{"formula": "VSnPtTe6", "sg": "Cm", "xc": "MACE-MPA-0 (machine-learned potential)", "remark": "without LO-TO splitting", "ω_max(Γ) [cm-1]": 176}
{"formula": "Ni9Pt2Co", "sg": "P-3m1", "case": "(0001) in-plane biaxial strain of +1%", "xc": "r2SCAN", "net spin moment [μB per atom]": 0.8}